Computed values

r²SCAN predicts that the neutral point defect V_Rb in Rb2ScInCl6 (R-3, No. 148) (30-atom cell, chemical potentials of the pure elements) has a defect formation energy of 4.2 eV.